Q: What does HSE06 hybrid DFT give for Ag4Cd2SiGeS8 in Pm (+2% biaxial strain in the (001) plane, other dimensions held)?
A: The calculated energy band gap is 1.95 eV.